{"formula": "fluorinated rutile SnO2(110), with 4.7 terminal F and 4.7 bridging F per nm²", "case": "etch step *SnF + HF(g) → *SnF-F + H (on 1 O) (HF splitting its H-F bond), 1.29 nm² surface cell", "xc": "r2SCAN+rVV10", "remark": "sensitive to the slab's thickness", "length of the new Sn-F bond in the product [Å]": 1.96}
{"formula": "(2×1)-reconstructed Si(100) surface with each dimer atom capped by a single H", "case": "etch step (*Si)2(*SiH)SnF + HF(g) + H2O(g) → (*Si)2SnF2 + *SiH2 + H2O(g) (HF breaking the Sn-Si dimer bond, with H2O as the proton's relay; Sn in place of the reacting Si atom), 1.18 nm² surface cell", "xc": "r2SCAN+rVV10", "length of the new Sn-F bond in the product [Å]": 1.94, "length of the new Si-H bond in the product [Å]": 1.49}
{"formula": "β-Si₃N₄(0001) with surface group densities of 6.0 nm⁻² for NH₂ and 6.0 nm⁻² for NH", "case": "etch step (*N)2(*NH)SnF + HF(g) + H2O(g) → (*N)2SnF2···*NH2 + H2O(g) (HF adding across the Sn-N back bond (to *NH), with H2O as the proton's relay; Sn in place of the reacting Si atom), 1.50 nm² surface cell", "xc": "r2SCAN+rVV10", "length of the new Sn-F bond in the product [Å]": 2.00, "length of the new N-H bond in the product [Å]": 1.04}